T-phase (P42/nmc) HfO2 (110) film with 6 layers of metal ions and vacuum on both sides, Miller indices referred to a 3.6 × 3.6 × 5.2 Å cell, 2 HCl adsorbed per 26 Å² surface cell on each side by r²SCAN+rVV10 (remark: not checked against measurements) -> E(parent bulk) − E(monoclinic P21/c bulk) 127.8 meV per cation